DFT results

r2SCAN+rVV10 predicts that a gain peak (mostly the antisymmetric N-C stretch of CH3 bonded to N; the lower in wavenumber of 2 such) in the infrared difference spectrum (after less before, reacting groups only, field normal to the surface, 20 cm-1 line width) of the step O-H* + HfCp(NMe2)3 → O-Hf(NMe2)3* + CpH on SiO2(101) (α-cristobalite, 4.9 single silanols/nm²) (1.6 nm² supercell) (remark: not checked against measurements; the product may have lower forms) has an IR intensity gain per cell, expressed as a single line of equal peak height of 12 km/mol.
r2SCAN+rVV10 gives a gain peak (mostly the Ge-H stretch of GeH3 bonded to Si; the lower in wavenumber of 2 such) in the infrared difference spectrum (after less before, reacting groups only, field normal to the surface, 20 cm-1 line width) of the step GeH4(g) → GeH3* + H* (at the two atoms of one dimer (bare Si and bare Sn)) on bare Si(001)-2×1 (2.4 nm² supercell) (remark: not checked against measurements; the product may have lower forms) an IR intensity gain per cell, expressed as a single line of equal peak height of 7.3 km/mol.